Computed values

Compound & Symmetry & Functional & Bulk modulus B [GPa] \\
\hline
HgZn4SeTe4 & Cm & PET-MAD-S 1.6 (machine-learned potential) & 47 \\
strontium polonide (SrPo) & Fm-3m & HSE06 & 32 \\
Co3Zn & P4/mmm & PBEsol & 195 \\
ZrCoPt2 & I4/mmm & PBEsol & 225 \\
TiSnSe4 & P2/c & rVV10 & 36 \\
Mn10B4GaGe & I422 & PET-OMat-S (machine-learned potential) & 161 \\
Zr2VTe4 & C2/m & PET-OMat-S (machine-learned potential) & 56 \\
WCo2Ni & I-4m2 & PBEsol & 288 \\
SrZnSb2 & I4/mmm & PBEsol & 43 \\
Sr2CdGe2OS6 & P-421m & r2SCAN & 45 \\
VWAsP & Pmn21 & PBEsol & 192 \\
Cu3ScIn2O6 & C2/m & PBEsol & 137 \\
RuOsPO5 & C2/c & MACE-MPA-0 (machine-learned potential) & 115 \\
HfZrAsP & P-6m2 & PBEsol & 143 \\
Li2CaBr4 & C2/m & r2SCAN & 15 \\
Nb2CoRuAl & C2/c & PET-OMat-S (machine-learned potential) & 186 \\